Calculated properties

## Ba-In-Ga-Bi compound Ba2InGaBi2 [Pm]
PBEsol results
ΔH_mix relative to BaGaBi (P3m1) and BaInBi (P3m1): 4.398 meV/atom